With DFT (r2SCAN), we obtain for a neutral Zn-on-Ag antisite (site 2 of 3) in SrAg6Zn6 (C2/m) (26-atom cell, from the pure elements) an E_f of 0.0 eV.